| Compound | Symmetry | System | Theory | Remark | Result |
|---|---|---|---|---|---|
| m-hafnium oxide | - | scandium–silicon complex (ScHf–SiHf), charge -1 | DFT-r2SCAN | such values missed their lab check | initial-state shift in O 1s core-electron binding energy (ΔCEBE) from its perfect-crystal value, for a single atom 1.2 Å from the defect center 0.14 eV; initial-state shift in O 1s core-electron binding energy (ΔCEBE) from its perfect-crystal value, for a single atom 1.3 Å from the defect center 0.15 eV; initial-state chemical shift of the oxygen 1s binding energy, referenced to the perfect host, for the atom with the 3rd highest value among 3 distinct kinds located 2.5 Å from the centre of the defect -0.46 eV; initial-state O 1s core-level binding energy shift relative to the pristine crystal for an atom 2.5 Å from the defect center (2nd highest value among 3 inequivalent site types at that distance) -0.25 eV; initial-state O 1s core-level binding-energy shift relative to the perfect crystal (single atom 2.5 Å from the defect center, highest value among 3 inequivalent sites at that distance) 0.36 eV; initial-state shift in O 1s core-electron binding energy (ΔCEBE) from its perfect-crystal value, for a single atom 2.9 Å from the defect center -0.33 eV |
| gallium nitride (GaN) | - | boron–indium complex (BGa–InGa), charge 0, C1 symmetry, local vibrational mode: the 7th highest of 7 found about its light atoms, in a phonon gap | DFT-r2SCAN | its lab check passed, but had no case like this; the defect has a further local mode, which wasn't calculated | Δω_harm (¹¹B→¹⁰B at defect B) 4.5 1/cm |
| hafnon (hafnium silicate) | - | phosphorus–vacancy complex (PSi–VO), charge -1 | DFT-r2SCAN | - | mean Bader charge on 2 O atoms at 3.2 Å from the defect centre -1.49 e; Bader charge of one O atom 3.3 Å from the defect center (lower value of the 2 types at that distance) -1.51 e; Bader charge on a single O atom at 3.3 Å from the defect centre, the higher of 2 distinct values there -1.44 e; q_Bader(Hf) for one atom 3.4 Å from the defect center 2.72 e; mean Bader charge on 2 O atoms at 3.7 Å from the defect centre -1.49 e; q_Bader(Hf) for one atom 4.1 Å from the defect center 2.69 e |
| bulk solid phase of MgF2 | P42/mnm | etch reaction MgF2(s) + 2 THF(g) → MgF2(THF)2(g) | rev-vdW-DF2//r2SCAN+rVV10 | only r2SCAN+rVV10 has a lab check's verdict | net reaction energy per atom removed 1.63 eV |
| amorphous In-Zn-O with In:Zn = 2:1 | - | O atom (neighbours In at 2.11 Å (which has 6 O), In at 2.11 Å (5 O), In at 2.20 Å (6 O)), defect-free, quenched sample 4, 1 eV broadening, energy scale calibrated to ZnO's measured peak | LAK with a full core hole on r2SCAN geometries | not checked against measurements; a learned potential made the glass | O K-edge XAS peak cross-section (1st of 2 peaks) 1.28 Mb; cross section at the 2nd of 2 maxima in the O K-edge NEXAFS 0.58 Mb |
| layered hexagonal (held flat) Al0.67Sc0.33N with Y on 16.7% of the cation sites | - | clamped to the wurtzite phase's (0001) plane at +2% biaxial strain, one quasi-random Al24Sc16Y8N48 cell | DFT-PBEsol | not checked against measurements | lattice constant a 3.481 Å; cell length c 4.518 Å |
| Br-terminated Si(100)-(2×1) (one Br per dimer atom) | - | one impact of a neutral 50 eV Ar atom, incident at 30° from the normal, on a line that passes 1.79 Å from Br 2.1 Å above the top and 1.40 Å from Si at the top, slab at 0 K | PBEsol molecular dynamics | not checked against measurements; one trajectory, not a mean | maximum depth d_max of Ar below the topmost host atom (negative above it) 0.78 Å; largest energy transferred to a single slab atom 25.77 eV |
| CHNH* dissociation to CH* + NH* on NiAl(100)-Al | - | - | optB88-vdW//rev-vdW-DF2 | not checked against measurements | reaction energy for separately adsorbed reactants and products -0.24 eV |
| reaction of Si(SiH3)2F-SiH3 with H2O2/NH3 in water (Si-Si bond oxidation, silicon cluster model) | - | 3 further explicit waters, etchant at 1 mol/L, its parts already together, multistep oxidation | r2SCAN-D4/SMD//B3LYP-D4 | this method missed its lab check | overall free-energy barrier ΔG‡ (25 °C, largest climb from the reactants or any earlier minimum) 24.5 kJ/mol; log₁₀(k_TST/s⁻¹) per bond (25 °C, [preassociated etchant] = 1 M) 8.5 |
| gas-phase dissociative electron attachment e⁻ + Mn(EtCp)(OH) → Mn(EtCp) + OH⁻ | - | - | B2GP-PLYP-D3(BJ)//ωB97X-D3(BJ) | not checked against measurements | thermodynamic threshold (T = 0 K) 2.43 eV |
| gaseous BMe2(NC4H8) | - | name: dimethyl(pyrrolidino)borane | r2SCAN-D4//ωB97X-D3(BJ) | not checked against measurements | adiabatic ionization energy 7.86 eV |
| amorphous In-Ga-Zn oxide (In:Ga:Zn = 1:1:4) | - | metal with a share of the trapped electrons at an O vacancy holding one H (charge -1; with two electrons trapped on metals) | LAK ΔSCF on r2SCAN geometries | not checked against measurements; a learned potential made the glass; most sites may ionize in a larger cell; some sites include a lasting rearrangement of the glass; most sites are probably less stable than at charge +1 | 1σ spread of the In 3d core-level binding-energy shift over 15 sites where that atom is In 0.28 eV; 1σ spread of the Zn 2p core-level binding-energy shift over 14 sites where that atom is Zn 0.20 eV |
| Al on the Mo site at the tetragonal MoSi2(110)/O-terminated α-quartz SiO2(0001) coincidence interface | - | one solute atom per 1.59 nm², matched at 9:7 surface cells, rotated by 19°, SiO2 strained by 4.4% and 4% | DFT-r2SCAN | not checked against measurements; an idealized interface, with no sites tried inside the SiO2; the partner has distorted | min E_seg vs. substitutional solute in bulk MoSi2 (E_seg < 0: segregation favored) -4.73 eV |
| fluorinated ZnO(10-10) (wurtzite) with F at 11.9 per nm² | - | surface Zn atom (bonded to 2 O and F, and to F of the adsorbate; 2.6 Å below the adsorbate-free surface's top heavy atom) beside intact adsorbed MoF6, coverage 0.75 per nm² | HSE06 ΔSCF on r2SCAN+rVV10 geometries | its lab check passed, but had no case like this; the surface is metastable, as it has a lower form; partly dissociated, with a bond stretched by over 18%; its calibration, in a metal, may not carry over; at best metastable, as a reacted form is lower; a bond of the surface opens | Zn 2p3/2 binding energy (referenced to the vacuum level of the adsorbate-free surface, calibrated to one measured line) 1029.12 eV |
| borophosphosilicate glass with three B and two P to 14 Si (modelled as Si28B6P4O75) | - | reaction Si-O + HBr → Si-Br + H-O of one molecule with one Si-O bond, at one 1.61 Å bond picked as typical, with the attacked Si bonded to 4 O, and the leaving O to 2 Si at an angle of 150° to the bond | rev-vdW-DF2 on r2SCAN+rVV10 geometries | the same calculation in r2SCAN+rVV10 missed its lab check on reaction energies; the glass is a bond-switching model | energy of the product minus that of the free molecule plus the empty glass 1.21 eV |
| non-crystalline In–Ga–Zn oxide with [In]:[Ga]:[Zn] = 3:2:1 | - | In atom (with a share of the trapped electrons; neighbours O at 2.04, 2.08, 2.18 and 2.24 Å; H at 2.27 Å; nearest metal In at 2.97 Å; 2.27 Å from the defect) at an O vacancy holding one H (charge -1; as H on metal; the missing O was bonded to 1 In, 2 Ga and 1 Zn; nearest metals Ga at 1.8 Å, Ga at 2.2 Å, In at 2.5 Å, Ga at 3.0 Å and Zn at 3.2 Å) | HSE06 on r2SCAN geometries | such values missed their lab check, which had only other elements; a learned potential made the glass; it may ionize in a larger cell; metals trap two of the electrons, and in HSE06 such forms are almost never as stable as charge +1; includes a lasting rearrangement of the glass; the sign means little, as η is near 1 | ¹¹⁵In quadrupolar coupling constant C_Q -357 MHz; EFG asymmetry parameter η 0.86 |